Computed values

- Os1 Si1 [Pm3̄m], freestanding 2.29 nm thick membrane with (110) surface orientation, made, 11-atomic-layer film with current flowing along [11̄0] at 300 K: PBEsol on rescaled r2SCAN geometries (remark: not checked against measurements) ballistic conductance per width (Fermi level shifted by -0.2 eV) 16.6 G₀/nm, ballistic conductance per width (Fermi level shifted by -0.1 eV) 15.0 G₀/nm, ballistic conductance per width (Fermi level shifted by +0.1 eV) 11.1 G₀/nm, ballistic conductance per width (Fermi level shifted by +0.2 eV) 11.5 G₀/nm
- β-Si3N4 [P63/m], Ge on Si's site next to P on Si's site, net spin 0 μB at charge +1 and 1 μB at charge 0: HISS + one-dimensional multiphonon theory with HSE06 coupling (remark: one charge is never the lowest (negative U); the carrier changes its orbital on the way; from an extrapolated curve; near or past the s-wave limit, so it only shows fast capture; such values missed their lab check badly, and real capture can be far faster) direct multiphonon capture cross-section at 300 K (electron capture at charge +1) 1.9e-12 cm²
- Hf1 O2 [Pca2₁], N–N complex (NO–NO), charge -1, spin 1/2, on the O site with 3 Hf at a mean 2.10 Å and the O site with 4 Hf at a mean 2.18 Å, about C1 symmetry, nucleus: O with 3 Hf at 2.02 to 2.16 Å, 2.71 Å from the atom with the most spin: PBEsol on HSE06 geometries (remark: this charge is never the stable one; the electron may be partly the host's own) isotropic ¹⁷O hyperfine coupling a -6.81 MHz, axial ¹⁷O hyperfine coupling b (A∥ = a + 2b) -5.89 MHz, quadrupole coupling eQVzz/h of ¹⁷O 1.61 MHz, net spin on the atom (in its Voronoi cell) 0.036 electrons
- prereaction complex for gas-phase formation of GaBrF₂ and HF from GaF₃ and HBr by protonolysis, singlet spin state: r2SCAN-D4//ωB97X-D3(BJ) (remark: not checked against measurements) enthalpy at 298 K relative to the separated reactants -50.7 kJ/mol